Calculated properties

| compound | system | functional | remark | Xe 3d5/2 core ionization energy (vacuum-level reference, calibrated using one measured peak) [eV] |
|---|---|---|---|---|
| gaseous xenon difluoride (XeF2) | Xe atom (bonded to 2 F), isolated-molecule calculation | r2SCAN ΔSCF on r2SCAN+rVV10 geometries | its lab check passed, but lacked some of these elements | 679.62 |